Simulation summary

Compound & Space group & Functional & Result \\
\hline
NbSnTi6 & Amm2, #38 & r2SCAN & Ti–Ti nearest-neighbor distance 2.71 Å; Ti–Nb nearest-neighbor distance 2.76 Å; Ti–Sn nearest-neighbor distance 2.90 Å \\
Al2Ga8Zn & P4/mmm, #123 & r2SCAN & interband imaginary permittivity ε″ at 3 eV 4.7; interband imaginary permittivity ε″ at 5 eV 0.87 \\
MgPd6Sb2 & P-62m & r2SCAN & ωp 4.18 eV; √⟨v_F²⟩ 5.63 ×10⁵ m/s; ρλ 17.1 ×10⁻¹⁶ Ω m²; plasma frequency along the direction where it is lowest 3.85 eV; maximum plasma energy ħω_p 4.77 eV; ρλ along the most favorable axis 12.8 ×10⁻¹⁶ Ω m² \\
Al3Ba & P63/mmc, #194 & r2SCAN & electric field gradient (EFG) Vzz at barium nuclei -2.62 ×10²¹ V/m²; Ba quadrupolar asymmetry parameter ηQ 0.00; absolute value of eQV_zz/h at the barium nucleus 15.0 MHz; highest zero-field quadrupole resonance frequency of the Ba nuclei 7.48 MHz; electric field gradient (EFG) Vzz at aluminum nuclei 0.47 ×10²¹ V/m²; Al quadrupolar asymmetry parameter ηQ 0.42 \\